Simulation summary

crystal & symmetry & case & method & mean distance from Si to 4 O neighbours (for the defect's Si) [Å] \\
\hline
beta-Ga2O3 & C2/m & Mg on Ga's site next to Si on Ga's site, charge 0, at a 6-fold site of Ga and a 4-fold site of Ga, C1 symmetry & PBEsol at r2SCAN's lattice & 1.658 \\